Q: What does RPBE give for the Mg5Rh4Hg2 (0001) surface in R-3m?
A: The RPBE ΔE_ads(*Cl) is -1.39 eV.

Task: estimate the RPBE result for the Mg2Ta2C3 (0001) surface in R-3m (slab: large).
Answer: RPBE ΔE_ads(*Cl) -2.05 eV, RPBE adsorption energy of OH -1.70 eV and E_ads(Cl) − E_ads(OH) (RPBE) -0.35 eV